MgTi2(PO4)3 in R-3c
functional: r2SCAN+U
theoretical least direct gap: 0.25 eV

MnSO3·3H2O in P21/c
functional: DFT-HSE06
theoretical least direct gap: 6.22 eV

MnFeCl4 in C2/m
functional: DFT-HSE06
theoretical least direct gap: 3.30 eV

SrZnPdF6 in P312
functional: DFT-HSE06
theoretical least direct gap: 4.66 eV

RbVO(P2O7) in P21/c
functional: DFT-HSE06
theoretical least direct gap: 3.49 eV
theoretical band gap with spin-orbit coupling: 3.49 eV

Yb2(C2O4)(HPO3)2·4H2O in P-1
functional: DFT-r2SCAN
theoretical least direct gap: 0.89 eV
theoretical band gap with spin-orbit coupling: 0.75 eV

C18H24N6NiS4 in C2
functional: DFT-HSE06
theoretical least direct gap: 2.92 eV
theoretical band gap with spin-orbit coupling: 2.84 eV

La3O4Br in Cmcm
functional: DFT-HSE06
theoretical least direct gap: 5.29 eV
theoretical band gap with spin-orbit coupling: 5.26 eV

spinel cobalt rhodite
functional: DFT-HSE06
theoretical least direct gap: 2.72 eV

C10H8ClN3O4 in P21
functional: DFT-HSE06
theoretical least direct gap: 3.63 eV
theoretical band gap with spin-orbit coupling: 3.59 eV

Na6Cu9(PO4)8 in P-1
functional: DFT-HSE06
theoretical least direct gap: 3.75 eV

cinnabar-type mercuric selenide
functional: GW (G0W0 from r2SCAN)
theoretical least direct gap: 1.57 eV
quasiparticle weight at valence top: 0.76
quasiparticle weight at conduction bottom: 0.78
theoretical band gap with spin-orbit coupling: 1.47 eV
theoretical least direct gap with spin-orbit coupling: 1.52 eV
experiment: HgSe (F-43m): band gap 0.0 eV (zero-gap material)